Calculated properties

an O vacancy with added N near the SiO2/Si(001) interface (model 3) (0.3 Å into the Si from interface 1) was studied in DFT (r2SCAN) (remark: one site in one model; includes a wider rearrangement of the stack; its depth differs with its charge; the same calculation in HSE06 missed its lab check), where its transition level above valence band of Si (+1/-1) equals 0.26 eV.
Interstitial oxygen in cubic In2O3 (charge -2, C3 symmetry, local vibrational mode: the 3rd highest of 3, 2-fold degenerate) was studied in DFT (r2SCAN) (remark: its lab check passed, but had no case like this; less sure, as it changed much in a smaller cell; may lie within the host's longitudinal optical band), where its harmonic wavenumber equals 640 cm-1 and its harmonic wavenumber (¹⁸O in place of ¹⁶O at the defect's O) equals 635 cm-1.
Within DD-RSH-CAM, Li on Al's site in Al4Sb3As (P-43m) (an ordered alloy) (remark: not converged with the cell's size; spin-orbit coupling matters here, and is left out) is found to have a transition level above valence band (0/-1) of 0.16 eV and a transition level below conduction band (0/-1) of 1.31 eV.
the Hf-O cleavage reaction in the wet etch of Hf silicate by aqueous HF2⁻ (model cluster Hf(OSiH3)2(OH)-OSiH3) (3 further explicit waters, etchant at 1 mol/L, a path on which the metal first binds the new group) was studied in ωB97M-V/SMD//B3LYP-D4 (remark: this method missed its lab check; the metal has fewer neighbors than in many solids, so may react far more easily than its film; the metal may hold too few waters; ωB97M-V's barriers on metals are below measured ones; forms with a further bridge, which can be much lower, were left out), where its Gibbs energy barrier at 25 °C (largest rise from the reactants or any minimum reached first) equals 63.9 kJ/mol and its log10 of the Eyring rate per bond in s⁻¹ (25 °C, 1 mol/L of etchant) equals 1.6.
Within LAK on r2SCAN geometries, an O atom (bonded to 3 Ga and 1 Zn at 1.86 to 2.13 Å) in amorphous Ga-Zn mixed oxide with a molar Ga-to-Zn ratio of 2:1 (defect-free, quenched sample 6) (remark: such values missed their lab check; a learned potential made the glass) is found to have a quadrupole coupling C_Q of ¹⁷O of 3.86 MHz.
the product complex of the gas-phase protolysis Ni(CH2CHCH2)Cp + HN(CH3)2 → Ni(N(CH3)2)Cp + CH3CHCH2 (singlet) was studied in PW6B95-D3(BJ)//ωB97X-D3(BJ) (remark: not checked against measurements), where its enthalpy at 298 K relative to the separated reactants equals 21.4 kJ/mol.
A Zn atom (bonded to 4 O; 3.32 Å from the defect) at an O vacancy (charge +2; the missing O was bonded to 3 In; nearest metals In at 2.2 Å, In at 2.4 Å, In at 2.7 Å, Ga at 2.8 Å and Zn at 3.3 Å) in amorphous 2:3:1 indium-gallium-zinc oxide was studied in DFT (r2SCAN) (remark: not checked against measurements; a learned potential made the glass; without the cell's charged background, about 0.2 eV higher per unit of positive charge; with the core hole its sign may differ), where its initial-state Zn 1s binding-energy shift (relative to its element's mean in the defect-free film) equals 0.23 eV and its initial-state Zn 1s binding-energy shift (relative to the same atom without the defect) equals 0.02 eV.
the reaction IrCp(CO)2* + O* → Ir(CO)2* + cyclo[CH(O)CHCHCHCH]* on Ir(111) precovered with 7.4 O per nm² (1.61 nm² cell) was studied in r2SCAN+rVV10//rev-vdW-DF2 (remark: the same calculation in rev-vdW-DF2 missed its lab check on clean surfaces' barriers; the barrier may be far too high, as the path may not begin at the reactant's lowest pose; the barrier may be too low, as DFT didn't follow the whole path; a lower path may have been missed; DFT didn't follow the whole path), where its activation barrier from the separately adsorbed reactants equals 2.79 eV.